Formula	Symmetry	Theory	ΔE_f [eV/atom]
ZnGePSb	Cc	DFT-PBEsol	-0.1
CaAu3SnGe	P-6m2	DFT-HSE06	-0.2